Calculated properties

A neutral missing Ti atom (VTi) in TiZrSi2 (Pmn2_1, no. 31) (32-atom cell, from the pure elements) was studied in r²SCAN (remark: doubtful: it includes the strain energy of another functional's geometry), where its formation energy equals 3.39 eV. A neutral missing Sb atom (VSb) (site 3 of 5) in Ga6PSb5 (P1, no. 1) (24-atom cell, from the pure elements) was studied in optB88-vdW (remark: doubtful: it includes the strain energy of another functional's geometry), where its formation energy equals 1.07 eV.